Computed values

* C₁₈H₂₂As₂O₄ [P-1, no. 2]: HSE06+D3 calculated electronic band gap 3.60 eV
* Mg-Lu-Cu compound MgLuCu₂ [Cmcm, no. 63]: MACE-MPA-0 (machine-learned potential) lowest zone-center optical phonon frequency (negative if imaginary) 49.66 cm-1
* Mn-Fe-Co compound MnFe₃Co₃ [Fmm2, no. 42], +2.4% axial strain in the [010] direction: r2SCAN+rVV10 average DOS within approximately ±0.2 eV of the Fermi level 0.551 states/eV per atom, spin polarisation in the vicinity of the Fermi level -45.09 %, largest single-site spin moment (m_max) 3.379 μB
* Cu4SnPbS4Se2 [Cm]: PET-MAD-S 1.6 (machine-learned potential) ΔHf -0.37 eV atom⁻¹